Q: What does DFT-PBEsol give for hexagonal In2RhMg6 (space group P-62m, No. 189)?
A: The wavenumber of the lowest-lying optical phonon at the Brillouin zone centre (negative if imaginary) is 52.15 cm-1, the phonon-induced electrical resistivity parallel to the basal plane at 300 K is 13.41 uOhm cm, the 300 K lattice-scattering resistivity along c is 12.09 uOhm cm, the electron-phonon interaction constant lambda is 0.292 and the electron MFP at 300 K is 13.94 nm.